Computed values

When Ag3BrS (No. 42) is calculated with DFT-r2SCAN, the formation energy per atom is -0.28 eV atom⁻¹.

When ordered ZnZr0.5Ti0.5O3 (No. 148) (R-3 order with 0% unlike pairs) is calculated with MACE-MPA-0 (machine-learned potential), the formation energy per atom is -2.57 eV atom⁻¹.

When ordered Sn0.25Ge0.75Se0.75Te0.25 (No. 6) is calculated with DFT-r2SCAN (remark: doubtful: it includes the strain energy of another functional's geometry), the formation energy per atom is -0.17 eV atom⁻¹.

We ran MS2 on ordered W0.5Mo0.5Ge0.5Si1.5 (No. 38) (remark: doubtful: it includes the strain energy of another functional's geometry) and found that its formation energy per atom is -0.23 eV atom⁻¹.

We ran DFT-PBE on HfTiVN3 (P-3m1) (P-3m1 order with 33% unlike pairs) (remark: doubtful: it includes the strain energy of another functional's geometry) and found that its formation energy per atom is -1.65 eV atom⁻¹.

We ran SCAN on wurtzite CSi (started as wurtzite) (remark: doubtful: it includes the strain energy of another functional's geometry) and found that its formation energy per atom is -0.30 eV atom⁻¹. In the lab, CSi (β, cubic, F-43m) shows a formation enthalpy of -65.3 kJ/mol, or -0.338 eV/atom (298 K).

When KBrF6 (R-3) is calculated with DFT-PBEsol, the formation energy per atom is -1.60 eV atom⁻¹.

When PrNiGa (Pnma) is calculated with DFT-PBE, the formation energy per atom is -0.54 eV atom⁻¹.

We ran SevenNet-l3i5 (machine-learned potential) on Pb2SnTiO6 (Pmm2) and found that its formation energy per atom is -1.84 eV atom⁻¹.

When the cadmium zinc niobium sulfide CdZnNb2S7 (No. 5) is calculated with DFT-PBE (remark: doubtful: it includes the strain energy of another functional's geometry), the formation energy per atom is -0.63 eV atom⁻¹.

We ran PET-OMat-S (machine-learned potential) on Mn6SnGeC2 (P4/mmm) and found that its formation energy per atom is -0.11 eV atom⁻¹.

We ran DFT (LDA) on Au2HgSn (P-6m2) and found that its formation energy per atom is -0.10 eV atom⁻¹.